Computed values

When a neutral Pt vacancy (site 2 of 4) in Sc2Pt9Zn in P4/mmm (24-atom cell, from the pure elements) is calculated with PBEsol, the defect formation energy is 2.0 eV. When In2AlN2P(010) surface in Imm2, No. 44 (thickness t = 7.5 Å) is calculated with PET-OMAD-S (machine-learned potential), the surface energy is 0.5 J/m2. We ran PBEsol on the (100) surface of U2Co2Sn in P4/mbm (7.2 Å film) and found that its work function is 3.2 eV. When Ni2GaS3(010) surface in Cc, No. 9 (thickness t = 16.2 Å) is calculated with HISS, the computed band gap is 0.0 eV. We ran HSE06 on Zr3CoGe2 in Pnma and found that its computed band gap is 0.0 eV. We ran r2SCAN on Sb substituting for Sn (4-fold site) in Sr2Zn4GaSn3 in P-4m2 (1 in 12) and found that its lattice constant a is 4.533 Å, its lattice constant c is 11.33 Å, its mean distance from the doped site to its 4 nearest neighbours is 2.737 Å and its change in volume per atom is 0.396 %. We ran SG4 on Cd2Hg2ZnSe5(100) surface in I-4m2, No. 119 (thickness t = 8.5 Å) and found that its ionization energy is 5.3 eV. When an As_Sb^{0} center (site 1 of 3) in In2Al2AsSb3 in P3m1, No. 156 (32-atom cell, μi = μi(pure element)) is calculated with PET-OMat-S (machine-learned potential), the defect formation energy is -0.3 eV. When ordered Cs0.2Rb0.8Br in I4/mmm, No. 139 is calculated with HSE06, the volume is 44 Å³/atom. We ran HSE06 on an Au_Pt^{0} center (next to 4 Cu and 8 Pt) in Pt4AuCu in P4/mmm, No. 123 (supercell of 24 atoms) and found that its density of states within about 0.4 eV of the Fermi level is 0.686 states/eV per atom. When the (001) surface of Ni8InSn2 in Immm (16.4 Å film) is calculated with PET-OMat-S (machine-learned potential), the surface energy is 1.8 J/m2. When Co4Ni3(100) surface in Immm, No. 71 (thickness t = 3.6 Å) is calculated with PBEsol, the surface energy is 2.8 J/m2. We ran HSE06 on the (100) surface of Na2TlPO4 in I-42m (5.6 Å film) and found that its ionization energy is 6.4 eV. We ran PBEsol on NbTa6W2 in Immm, No. 71 and found that its volume is 17 Å³/atom. We ran PBEsol on Ag7Cu3 in P4/mmm and found that its volume is 15 Å³/atom. We ran HSE06 on Li2SnS3 in Cc, No. 9 and found that its computed band gap is 3.2 eV. Measurements on Li2SnS3 (monoclinic, C2/c) find a band gap of 2.38 eV. When a V_Ti^{0} center (10-fold site) in Ti3Co5 in Pbam, No. 55 (32-atom supercell, Ti-rich conditions) is calculated with SOGGA (remark: doubtful: it includes the strain energy of another functional's geometry), the defect formation energy is 3.5 eV. When a V_Rb^{0} center (next to 4 Cu, 4 S and 1 Te) in Rb2Cu2STe in Amm2, No. 38 (supercell of 36 atoms) is calculated with r2SCAN, the mean outward shift of the defect site's first shell of neighbours is 0.101 Å and the largest shift of a host atom is 0.248 Å. We ran r2SCAN on an Ir_Pt center (next to 2 Ga and 10 Pt) in Pt8Ga in I4/mmm, No. 139 (1 of 24 replaced) and found that its density of states within about 0.4 eV of the Fermi level is 0.923 states/eV per atom. When a Cu_Au^{0} center (next to 10 Au and 2 Cu) in Au8Cu in I4/mmm, No. 139 (27-atom supercell, Cu-rich conditions) is calculated with HSE06 (remark: doubtful: it includes the strain energy of another functional's geometry), the defect formation energy is -0.1 eV. When an In_As^{0} center (next to 1 Al and 3 In) in InAlAsSb in P3m1, No. 156 (supercell of 32 atoms) is calculated with r2SCAN, the mean outward shift of the defect site's first shell of neighbours is 0.107 Å and the largest shift of a host atom is 0.208 Å. When FeNiTi2O6 in R3, No. 146 is calculated with r2SCAN, the density is 4.995 g/cm³, the mean distance to the nearest neighbour is 1.921 Å, the lattice constant a is 5.071 Å, the lattice constant c is 13.72 Å, the mean distance from Ni to its 6 nearest neighbours is 2.066 Å and the mean distance from Fe to its 6 nearest neighbours is 2.097 Å. When a V_La^{0} center in BaMg2LaCo in P4/mmm, No. 123 (30-atom cell, μi = μi(pure element)) is calculated with OFR2 (remark: doubtful: it includes the strain energy of another functional's geometry), the defect formation energy is 2.1 eV. When Ti5Ga2N3 in R-3m, No. 166 is calculated with LAK (remark: doubtful: it includes the strain energy of another functional's geometry), the energy of formation is -1.3 eV/atom. When the (100) surface of La3CoBi in I4/mcm (14.9 Å film) is calculated with TASK, the work function is 1.2 eV. We ran r2SCAN on Ca2InGaPN in Imm2 and found that its energy of formation is -0.7 eV/atom. When YInBi2 in P4/mmm, No. 123 is calculated with OFR2 (remark: doubtful: it includes the strain energy of another functional's geometry), the energy of formation is -0.5 eV/atom. We ran WC on a V_Pt^{0} center (site 6 of 7) in Pt11In5 in P2/m, No. 10 (supercell of 32 atoms) and found that its density of states within about 0.4 eV of the Fermi level is 0.448 states/eV per atom. When Mg3RhCu2In3(10-10) surface in P-62m, No. 189 (thickness t = 19.7 Å) is calculated with BLYP (remark: doubtful: it includes the strain energy of another functional's geometry), the surface energy is 0.6 J/m2. When Sc4Rh3Cu in P4/mmm, No. 123 is calculated with BEEF-vdW, the density of states within about 0.4 eV of the Fermi level is 0.534 states/eV per atom. When TiWMoAl in F-43m, No. 216 is calculated with EAM (force field), the shear modulus (Hill average) is 55.73 GPa, the Young's modulus (Hill average) is 149.9 GPa, the elastic constant C11 is 207.5 GPa, the elastic constant C12 is 137.2 GPa, the elastic constant C44 is 75.94 GPa and the Poisson's ratio (Hill average) is 0.344. When a S_O center in Cs2Rb2OBr2 in I4/mmm, No. 139 (1 of 5 replaced) is calculated with r2SCAN, the lattice constant a is 5.627 Å, the lattice constant c is 18.18 Å, the mean distance from the doped site to its 6 nearest neighbours is 3.097 Å and the change in volume per atom is 5.253 %.